DFT results

formula  case  method  remark  adsorbate-induced vacuum level shift relative to the adsorbate-free surface [eV]
amorphous HfO2 with 6.7 F per nm²  intact adsorbed SiF4, coverage 0.84 per nm²  r²SCAN on r²SCAN+rVV10 geometries  one small patch, and a learned potential made the glass; the surface is metastable, as it has a lower form; a bond of the surface opens  0.62
monoclinic ZrO$_2$($\bar{1}$11) hydroxylated to 4.5 bridged OH groups/nm²  intact adsorbed Ru(EtCp)2, coverage 0.75 per nm²  r²SCAN on r²SCAN+rVV10 geometries  -  -0.28
pristine wurtzite ZnO(10$\bar{1}$0)  intact adsorbed HfCl4, coverage 0.75 per nm²  r²SCAN on r²SCAN+rVV10 geometries  -  0.36